DFT results

Task: estimate the r²SCAN result for amorphous Si0.75Zr0.25O1.333N0.444 (remark: a learned potential made the glass).
Answer: static dielectric constant 7.61

Q: What does r2SCAN with HSE06's shift give for amorphous Al45Si32Ba23 oxide (remark: a learned potential made the glass)?
A: The calculated Tauc gap is 6.11 eV and the refractive index at 633 nm is 1.603.

Task: estimate the r2SCAN+rVV10 result for amorphous Si0.83Zr0.17O0.24N1.173 (remark: a learned potential made the glass).
Answer: density 3.473 g/cm³, Young's modulus 203 GPa, mean coordination of the cations 4.30, mean bond length 1.831 Å and formation energy -1.46 eV/atom

Q: What does r2SCAN+rVV10 give for amorphous 53.8In2O3-29.2SnO2-16.9MgO (mol%) (remark: a learned potential made the glass)?
A: The density is 6.619 g/cm³, the Young's modulus is 125 GPa, the mean coordination of the cations is 5.75, the mean bond length is 2.140 Å and the formation energy is -1.89 eV/atom.

Task: estimate the r²SCAN result for amorphous 58In2O3-31.9SnO2-10.1Ga2O3 (mol%) (remark: a learned potential made the glass).
Answer: static dielectric constant 15.6

Task: estimate the r2SCAN with HSE06's shift result for amorphous As22Ge15Se39Te24 (remark: a learned potential made the glass; this method failed a lab check: Tauc gap, between like materials).
Answer: calculated Tauc gap 1.07 eV

Q: What does r2SCAN with HSE06's shift give for amorphous 51.5SnO2-22.7In2O3-25.8ZnO (mol%) (remark: a learned potential made the glass)?
A: The calculated Tauc gap is 2.07 eV and the refractive index at 633 nm is 2.104.

Q: What does r2SCAN with HSE06's shift give for amorphous 48CaO-37.7SiO2-14.3Al2O3 (mol%) (remark: a learned potential made the glass)?
A: The calculated Tauc gap is 6.12 eV and the refractive index at 633 nm is 1.645.